DFT results

* Si(111), with one H on each top Si atom, etch step (*Si)SiF3 + HF(g) + NH3(g) → *SiH + NH3(g) + SiF4(g) (HF breaking the last Si-Si back bond, with NH3 as the proton's relay; once the site has reacted with 2 HF), 1.15 nm² cell: HSE06-D3(BJ)//r²SCAN+rVV10 with a ωB97M-V cluster correction (remark: r2SCAN+rVV10 missed its lab check on barriers) activation energy E_a, referenced to the adsorbed state 0.40 eV, transition-state energy relative to the separated reactants -0.44 eV, activation energy of the reverse reaction, measured from the adsorbed products 1.74 eV, E_a,overall (largest rise from any state to a later one, incl. desorption) 0.43 eV
* α-cristobalite SiO2(101) surface with a single-silanol density of 4.9 nm⁻², reaction O-SiH3* + N2H4 → O-SiH2(NHNH2)* + H2 (co-reactant's ligand exchange; following O-H* + SiH3(NiPr2) → O-SiH3* + HNiPr2; the grafted Si is bonded to one O of the surface), 1.63 nm² cell: HSE06-D3(BJ)//r²SCAN+rVV10 (remark: r2SCAN+rVV10 missed its lab check on barriers; a higher saddle may lie on the way) E_a (relative to the adsorbed state) 1.46 eV, transition-state energy relative to the separated reactants 0.51 eV, reverse reaction barrier relative to the adsorbed product state 1.41 eV